First-principles data

Q: What does HSE06 on r2SCAN geometries give for an O atom (bonded to 2 In and 1 Ga; 3.20 Å from the defect) at an O vacancy holding one H (charge +1; as H on metal; the missing O was bonded to 2 In, 1 Ga and 1 Zn; nearest metals In at 2.0 Å, Zn at 2.2 Å, In at 2.8 Å, Ga at 3.3 Å and Ga at 3.5 Å) in amorphous InGaZnO4 (cooled at 270 K/ps) (remark: such values missed their lab check; a learned potential made the glass; includes a lasting rearrangement of the glass)?
A: The quadrupole coupling C_Q of ¹⁷O is 5.97 MHz.